Calculated properties

With PBEsol, we obtain for orthorhombic AlMg₆Zn [Cmmm] an average volume per atom of 20.2 Å³ per atom.